{"formula": "YRbGeS4", "sg": "No. 11", "xc": "r2SCAN+rVV10", "average QTAIM atomic volume of Rb [Å^3]": 28.0, "average QTAIM atomic volume of Y [Å^3]": 14.9, "average QTAIM atomic volume of Ge [Å^3]": 11.9, "average QTAIM atomic volume of S [Å^3]": 31.3}
{"formula": "Au3Cr", "sg": "No. 59", "xc": "r2SCAN", "average QTAIM atomic volume of Cr [Å^3]": 11.2, "average QTAIM atomic volume of Au [Å^3]": 18.9}
{"formula": "Ba4SbI3", "sg": "P2/c", "xc": "r2SCAN+rVV10", "average QTAIM atomic volume of Ba [Å^3]": 31.5, "average QTAIM atomic volume of Sb [Å^3]": 58.3, "average QTAIM atomic volume of I [Å^3]": 52.5}
{"formula": "VBaCsTe4", "sg": "No. 11", "xc": "r2SCAN+rVV10", "average QTAIM atomic volume of Cs [Å^3]": 39.3, "average QTAIM atomic volume of Ba [Å^3]": 28.9, "average QTAIM atomic volume of V [Å^3]": 12.5, "average QTAIM atomic volume of Te [Å^3]": 48.0}
{"formula": "C30H24N10O2", "sg": "No. 2", "xc": "r2SCAN+rVV10", "average QTAIM atomic volume of C [Å^3]": 9.8, "average QTAIM atomic volume of H [Å^3]": 5.7, "average QTAIM atomic volume of O [Å^3]": 17.4, "average QTAIM atomic volume of N [Å^3]": 14.3}
{"formula": "Pb3Fe2F12", "sg": "P-1", "xc": "r2SCAN+U", "average QTAIM atomic volume of Pb [Å^3]": 20.8, "average QTAIM atomic volume of Fe [Å^3]": 7.2, "average QTAIM atomic volume of F [Å^3]": 13.6}
{"formula": "V2Ga4O9", "sg": "No. 165", "xc": "r2SCAN+U", "average QTAIM atomic volume of Ga [Å^3]": 7.1, "average QTAIM atomic volume of V [Å^3]": 7.9, "average QTAIM atomic volume of O [Å^3]": 11.5}
{"formula": "Li6NI2Br", "sg": "No. 87", "xc": "r2SCAN", "average QTAIM atomic volume of Li [Å^3]": 4.0, "average QTAIM atomic volume of N [Å^3]": 29.3, "average QTAIM atomic volume of I [Å^3]": 52.0, "average QTAIM atomic volume of Br [Å^3]": 40.5}
{"formula": "C28H32B2N8O2S4U", "sg": "No. 2", "xc": "r2SCAN+rVV10", "average QTAIM atomic volume of N [Å^3]": 11.5, "average QTAIM atomic volume of H [Å^3]": 6.6, "average QTAIM atomic volume of U [Å^3]": 16.8, "average QTAIM atomic volume of B [Å^3]": 2.1, "average QTAIM atomic volume of C [Å^3]": 10.7, "average QTAIM atomic volume of O [Å^3]": 18.1}
{"formula": "Y2As", "sg": "Pnma", "xc": "r2SCAN+rVV10", "average QTAIM atomic volume of Y [Å^3]": 22.7, "average QTAIM atomic volume of As [Å^3]": 32.2}
{"formula": "Zn3Zr2Y", "sg": "No. 123", "xc": "r2SCAN", "average QTAIM atomic volume of Y [Å^3]": 17.1, "average QTAIM atomic volume of Zr [Å^3]": 17.3, "average QTAIM atomic volume of Zn [Å^3]": 22.0}
{"formula": "SnIn3Cu8", "sg": "No. 160", "xc": "r2SCAN", "average QTAIM atomic volume of Cu [Å^3]": 13.1, "average QTAIM atomic volume of In [Å^3]": 17.7, "average QTAIM atomic volume of Sn [Å^3]": 19.8}
{"formula": "TlPdLa", "sg": "No. 189", "xc": "r2SCAN", "average QTAIM atomic volume of La [Å^3]": 22.8, "average QTAIM atomic volume of Pd [Å^3]": 24.2, "average QTAIM atomic volume of Tl [Å^3]": 26.9}
{"formula": "ScY3C2", "sg": "No. 12", "xc": "r2SCAN+rVV10", "average QTAIM atomic volume of Y [Å^3]": 22.8, "average QTAIM atomic volume of Sc [Å^3]": 18.4, "average QTAIM atomic volume of C [Å^3]": 21.1}
{"formula": "Cs2RbCd2Cl7", "sg": "I4/mmm", "xc": "r2SCAN+rVV10", "average QTAIM atomic volume of Cs [Å^3]": 38.2, "average QTAIM atomic volume of Rb [Å^3]": 28.8, "average QTAIM atomic volume of Cd [Å^3]": 15.3, "average QTAIM atomic volume of Cl [Å^3]": 31.8}
{"formula": "KPaNb2O8", "sg": "P-3m1", "xc": "r2SCAN", "average QTAIM atomic volume of K [Å^3]": 20.6, "average QTAIM atomic volume of Pa [Å^3]": 16.0, "average QTAIM atomic volume of Nb [Å^3]": 12.2, "average QTAIM atomic volume of O [Å^3]": 20.0}
{"formula": "K2CoAgH6", "sg": "P-3m1", "xc": "r2SCAN", "average QTAIM atomic volume of K [Å^3]": 22.3, "average QTAIM atomic volume of Co [Å^3]": 10.7, "average QTAIM atomic volume of Ag [Å^3]": 24.9, "average QTAIM atomic volume of H [Å^3]": 9.7}
{"formula": "VMnLiF6", "sg": "No. 150", "xc": "r2SCAN+U", "average QTAIM atomic volume of Li [Å^3]": 2.9, "average QTAIM atomic volume of Mn [Å^3]": 10.0, "average QTAIM atomic volume of V [Å^3]": 7.8, "average QTAIM atomic volume of F [Å^3]": 13.5}
{"formula": "Bi5Ba5O13", "sg": "No. 5", "xc": "r2SCAN", "average QTAIM atomic volume of Ba [Å^3]": 24.7, "average QTAIM atomic volume of Bi [Å^3]": 19.4, "average QTAIM atomic volume of O [Å^3]": 15.4}
{"formula": "AuNaRb2F6", "sg": "No. 87", "xc": "r2SCAN", "average QTAIM atomic volume of Rb [Å^3]": 24.9, "average QTAIM atomic volume of Na [Å^3]": 7.8, "average QTAIM atomic volume of Au [Å^3]": 16.3, "average QTAIM atomic volume of F [Å^3]": 15.6}
{"formula": "RuTeSe", "sg": "No. 198", "xc": "r2SCAN", "average QTAIM atomic volume of Ru [Å^3]": 16.7, "average QTAIM atomic volume of Te [Å^3]": 22.8, "average QTAIM atomic volume of Se [Å^3]": 20.5}
{"formula": "Sn6Ta6Zr", "sg": "No. 191", "xc": "r2SCAN", "average QTAIM atomic volume of Zr [Å^3]": 17.4, "average QTAIM atomic volume of Ta [Å^3]": 17.5, "average QTAIM atomic volume of Sn [Å^3]": 24.6}
{"formula": "SrNi3C4O12", "sg": "No. 155", "xc": "r2SCAN+U", "average QTAIM atomic volume of Sr [Å^3]": 15.7, "average QTAIM atomic volume of Ni [Å^3]": 9.0, "average QTAIM atomic volume of C [Å^3]": 2.9, "average QTAIM atomic volume of O [Å^3]": 12.6}
{"formula": "ZnPd4Sc2Ca", "sg": "No. 166", "xc": "r2SCAN", "average QTAIM atomic volume of Ca [Å^3]": 12.7, "average QTAIM atomic volume of Sc [Å^3]": 11.0, "average QTAIM atomic volume of Pd [Å^3]": 23.8, "average QTAIM atomic volume of Zn [Å^3]": 13.4}
{"formula": "PdMgLiF6", "sg": "No. 102", "xc": "r2SCAN", "average QTAIM atomic volume of Li [Å^3]": 3.0, "average QTAIM atomic volume of Mg [Å^3]": 4.5, "average QTAIM atomic volume of Pd [Å^3]": 12.2, "average QTAIM atomic volume of F [Å^3]": 13.4}
{"formula": "hexagonal perovskite NiRbCl3", "xc": "r2SCAN+U", "average QTAIM atomic volume of Rb [Å^3]": 28.4, "average QTAIM atomic volume of Ni [Å^3]": 10.0, "average QTAIM atomic volume of Cl [Å^3]": 29.1}
{"formula": "Cr3Mo3Si2", "sg": "No. 155", "xc": "r2SCAN", "average QTAIM atomic volume of Mo [Å^3]": 14.7, "average QTAIM atomic volume of Cr [Å^3]": 10.5, "average QTAIM atomic volume of Si [Å^3]": 14.5}
{"formula": "ZnAuMg", "sg": "No. 194", "xc": "r2SCAN", "average QTAIM atomic volume of Mg [Å^3]": 6.0, "average QTAIM atomic volume of Au [Å^3]": 29.1, "average QTAIM atomic volume of Zn [Å^3]": 15.8}
{"formula": "La8SbAs3Te4", "sg": "No. 166", "xc": "r2SCAN+rVV10", "average QTAIM atomic volume of La [Å^3]": 24.1, "average QTAIM atomic volume of Sb [Å^3]": 42.1, "average QTAIM atomic volume of As [Å^3]": 36.4, "average QTAIM atomic volume of Te [Å^3]": 43.0}
{"formula": "Pt3LaSb", "sg": "No. 107", "xc": "r2SCAN", "average QTAIM atomic volume of La [Å^3]": 20.8, "average QTAIM atomic volume of Pt [Å^3]": 21.3, "average QTAIM atomic volume of Sb [Å^3]": 20.2}
{"formula": "Mg2Si2AsP3", "sg": "No. 5", "xc": "r2SCAN", "average QTAIM atomic volume of Mg [Å^3]": 6.9, "average QTAIM atomic volume of Si [Å^3]": 9.8, "average QTAIM atomic volume of As [Å^3]": 35.4, "average QTAIM atomic volume of P [Å^3]": 34.3}
{"formula": "ordered In0.5Al0.5Se", "sg": "No. 140", "xc": "r2SCAN+rVV10", "average QTAIM atomic volume of In [Å^3]": 25.4, "average QTAIM atomic volume of Al [Å^3]": 5.9, "average QTAIM atomic volume of Se [Å^3]": 34.5}